When La substituting for Li in Li in Im-3m (1 in 54) is calculated with DFT (LDA) (remark: doubtful: it includes the strain energy of another functional's geometry), the energy of substitution is 0.98 eV.

When the (110) face of chalcopyrite magnesium silicon arsenide in I-42d, #122 (6.3-Å-thick slab) is calculated with WC, the E_vac − E_VBM is 4.99 eV.

When Pb2Sn2S3Se in R3m is calculated with DFT (r2SCAN), the length of lattice vector a is 4.198 Å and the lattice parameter c is 41.69 Å.

When a neutral V_Pb center in B1 lead(II) selenide (32-atom supercell) is calculated with revPBE, the total spin moment per cell is 0.017 μ_B and the largest atomic spin magnetic moment is 0.001 μ_B.